r2SCAN+rVV10//rev-vdW-DF2 run on B(ads) on Mo(110) predosed with B to 24.0 atoms per nm², cell cross-section 1.75 nm^2 (remark: the same calculation in rev-vdW-DF2 missed its lab check on clean surfaces; the search may have missed a lower arrangement of the layer; the clean surface's cell may differ in width) finished: E_ads − E_ads(clean surface), positive if weaker = -1.09 eV
rev-vdW-DF2 run on HCO on acac-precovered Ru(10-15) (1.8 acac/nm²), 1.69 nm² cell, acac: acetylacetonate (remark: this method missed its lab check on clean surfaces; the clean surface's cell may differ in width) finished: E_ads − E_ads(clean surface), positive if weaker = -0.09 eV